First-principles data

DFT-PBEsol gives the band of the Si-O stretch of OH bonded to Si (mixed with the motion of the slab's own bonds; Si-O stretch of O bonded to Mo and Si; the lower in wavenumber of 2 such; 5 modes per cell) at the reacting site after the step O-H* + O-MoCl4* → (O)2MoCl3* + HCl (earlier: MoCl5 binds at O-H and loses Cl as HCl) on OH-terminated amorphous SiO<sub>2</sub> (4.1 OH nm⁻²) (lateral cell size 1.5 nm²) (remark: one small patch, and a learned potential made the glass; another conformer than in r2SCAN+rVV10; the product may have lower forms) a mean length of the stretching bonds of 1.623 Å. r2SCAN+rVV10 predicts that the band of the Ru-O stretch of O bonded to C and three Ru (2 modes per cell) at the reacting site after the step MeOH → OMe* + H* (MeOH dissociates at a bond to H) on Ru(0001), with a quarter layer of O in hcp hollows (2×2) (1.0 nm² cell) (remark: the product may have lower forms) has a mean length of the stretching bonds of 2.137 Å, a Cartesian force constant between the bond's two atoms (along the bond) of 5.1 eV/Å² and a share of the named motion in the band of 60 %.